rev-vdW-DF2//r²SCAN+rVV10 run on diamond(111), with one H on each top C atom, after adsorbing 13.7 H per nm², 0.88 nm² cell (remark: a rebuilt layer, which a real surface needn't reach; r2SCAN+rVV10 missed its lab check on level shifts) finished: ΔE_vac vs. the unmodified surface (referenced to the potential deep in the slab) = -0.10 eV
DFT (r2SCAN) run on monoclinic ZrO2 (space group P21/c), Cl on O's site, on the O site with 3 Zr neighbours at a mean 2.09 Å, net spin 1 μB at charge 0 and 0 μB at charge -1 (remark: one charge would lose its carrier to a band; such energies were too low in their lab check) finished: vertical optical ionization energy, electron to the conduction band, initial charge state -1 = 0.30 eV
rev-vdW-DF2 run on the reaction Ni(tmeda)Cl2* → NiCl2* + tmeda* on Al/Ni-terminated NiAl(110) precovered with 6.1 Cl per nm², 1.64 nm² cell, tmeda: tetramethylethylenediamine (remark: this method missed its lab check on clean surfaces' barriers; the barrier may be too high, as the path starts above the reactants' lowest state; the search may have missed a lower arrangement of the layer; the path may rise further; only an estimate, as no saddle converged) finished: activation energy from the adsorbed reactant = 0.72 eV
r²SCAN+rVV10//rev-vdW-DF2 run on loss of one O atom from adsorbed MoOCl4 to the Mo(110) surface, leaving MoCl4* and O*, at an aluminum precoverage of 14.3 atoms per nm², 1.12 nm² cell (remark: the same calculation in rev-vdW-DF2 missed its lab check on clean surfaces' barriers; it may split as it lands; the saddle has no imaginary mode on a rigid slab) finished: activation energy from the adsorbed reactant = 0.58 eV
r²SCAN ΔSCF run on wurtzite AlN (space group P63mc), B on Al's site next to Ga on Al's site, charge 0, atom: N with 1 B at 1.67 Å, 2 Al at 1.93 Å and 1 Ga at 1.99 Å, 1.7 Å from the defect (remark: such values missed their lab check) finished: N 1s core-level shift relative to the perfect crystal = 0.33 eV, initial-state contribution to the N 1s core-level shift relative to the perfect crystal = 0.61 eV, final-state term of the N 1s CLS (referenced to the defect-free bulk) = -0.28 eV
HSE06 on r²SCAN geometries run on a-InGaZnO (In:Ga:Zn = 3:1:1), O atom (bonded to 1 In, 2 Ga and 1 Zn at 1.92 to 2.20 Å), defect-free, quenched sample 7 (remark: such values missed their lab check; a learned potential made the glass) finished: ¹⁷O quadrupole coupling constant (C_Q) = 3.63 MHz
DD-r²SCAN run on rutile GeO2 (space group P42/mnm), Ga on Ge's site next to Si on Ge's site, in its lowest form at each charge (remark: not checked against measurements) finished: lowest diagonal component of the elastic dipole tensor in its principal axes, for charge state -1 and a Fermi level at the valence band edge (positive if it swells the crystal) = -4.4 eV, middle eigenvalue of the elastic dipole tensor, charge state -1, EF at the valence band maximum (positive for lattice expansion) = -3.7 eV, P1 in the -1 charge state for EF = Ev (elastic dipole principal values ordered P1 ≥ P2 ≥ P3, positive for dilatation of the crystal) = 0.2 eV
HISS + transition-state theory with a kT/h prefactor run on a regular Al-O bond near the interface of Al2O3 on As-terminated In0.5Ga0.5As(001), 1.7 Å into the amorphous Al2O3 from interface 1, the upper As-terminated (001) face of In0.5Ga0.5As against Al2O3, total charge 0, reaction: Al-O + H2 → Al-H + H-O (remark: one path at one site in one model; may include a change elsewhere in the stack; not checked against measurements) finished: log10 of the ZPE-corrected forward rate constant in s⁻¹ at 125 °C = -1.2, log10 of the ZPE-corrected forward rate constant in s⁻¹ at 400 °C = 4.8, decadic logarithm of the ZPVE-corrected rate constant of the reverse reaction in s⁻¹ at 125 °C = -8.4, decadic logarithm of the ZPVE-corrected rate constant of the reverse reaction in s⁻¹ at 400 °C = 0.6